Q: What does LAK + Boltzmann transport with a constant relaxation time give for ZrPd2 [I4/mmm] (r2SCAN structure) (remark: the same calculation in r2SCAN missed its lab check on Hall coefficients for a constant mean free path; the lattice has imaginary phonons at 295 K in one or more functionals; the mean Hall coefficient's sign depends on the scattering that is assumed; so anisotropic that a polycrystal's value can lie far from the mean)?
A: The weak-field ordinary Hall coefficient at 295 K with the magnetic field along the a axis is -6.66 ×10⁻¹⁰ m³/C, the low-field ordinary Hall coefficient RH at 295 K for B ∥ c is 0.668 ×10⁻¹⁰ m³/C and the ordinary RH at 295 K (low-field limit, directional average, negative if electron-like) is -4.22 ×10⁻¹⁰ m³/C.

Q: What does r2SCAN + spin-orbit coupling + Boltzmann transport with a constant relaxation time give for AuGa2 [Fm-3m] (r2SCAN structure) (remark: the same calculation in r2SCAN missed its lab check on Hall coefficients for a constant mean free path)?
A: The 295 K ordinary Hall coeff. (low field, − for electrons, + for holes) is 1.22 ×10⁻¹⁰ m³/C.

Q: What does r2SCAN + Boltzmann transport with a constant mean free path give for LuAgSi [P-62m] (geometry optimized at the r²SCAN level) (remark: this method missed its lab check; the bands' parts of the mean Hall coefficient nearly cancel, so unequal scattering could change even its sign; so anisotropic that a polycrystal's value can lie far from the mean)?
A: The weak-field ordinary Hall coefficient at 295 K with the magnetic field along the a axis is -35.2 ×10⁻¹⁰ m³/C, the low-field ordinary Hall coefficient RH at 295 K for B ∥ c is 62.0 ×10⁻¹⁰ m³/C and the ordinary RH at 295 K (low-field limit, directional average, negative if electron-like) is -2.82 ×10⁻¹⁰ m³/C.

Task: estimate the HSE06 + Boltzmann transport with a constant relaxation time result for ZrCu2Cd [Fm-3m] (geometry optimized at the r²SCAN level) (remark: the same calculation in r2SCAN missed its lab check on Hall coefficients for a constant mean free path).
Answer: 295 K ordinary Hall coeff. (low field, − for electrons, + for holes) 1.18 ×10⁻¹⁰ m³/C

Q: What does HSE06 + Boltzmann transport with a constant mean free path give for SrCu2Ga [R-3m] (r2SCAN structure) (remark: the same calculation in r2SCAN missed its lab check; the mean Hall coefficient's sign depends on the scattering that is assumed; so anisotropic that a polycrystal's value can lie far from the mean)?
A: The weak-field ordinary Hall coefficient at 295 K with the magnetic field along the a axis is -0.809 ×10⁻¹⁰ m³/C, the low-field ordinary Hall coefficient RH at 295 K for B ∥ c is 2.09 ×10⁻¹⁰ m³/C and the ordinary RH at 295 K (low-field limit, directional average, negative if electron-like) is 0.156 ×10⁻¹⁰ m³/C.

Q: What does LAK + Boltzmann transport with a constant mean free path give for antiperovskite Ni3CdN (geometry optimized at the r²SCAN level) (remark: the same calculation in r2SCAN missed its lab check; the mean Hall coefficient's sign depends on the scattering that is assumed)?
A: The 295 K ordinary Hall coeff. (low field, − for electrons, + for holes) is 1.00 ×10⁻¹⁰ m³/C.

Task: estimate the PBEsol + Boltzmann transport with a constant mean free path result for WBe12 [I4/mmm] (geometry optimized at the r²SCAN level) (remark: the same calculation in r2SCAN missed its lab check; a component's sign depends on the scattering that is assumed).
Answer: weak-field ordinary Hall coefficient at 295 K with the magnetic field along the a axis -1.21 ×10⁻¹⁰ m³/C, low-field ordinary Hall coefficient RH at 295 K for B ∥ c 2.12 ×10⁻¹⁰ m³/C and ordinary RH at 295 K (low-field limit, directional average, negative if electron-like) -0.099 ×10⁻¹⁰ m³/C

Task: estimate the LAK + Boltzmann transport with a constant mean free path result for YCu4Al8 [I4/mmm] (geometry optimized at the r²SCAN level) (remark: the same calculation in r2SCAN missed its lab check; a component's sign depends on the scattering that is assumed).
Answer: weak-field ordinary Hall coefficient at 295 K with the magnetic field along the a axis 1.64 ×10⁻¹⁰ m³/C, low-field ordinary Hall coefficient RH at 295 K for B ∥ c -2.50 ×10⁻¹⁰ m³/C and ordinary RH at 295 K (low-field limit, directional average, negative if electron-like) 0.261 ×10⁻¹⁰ m³/C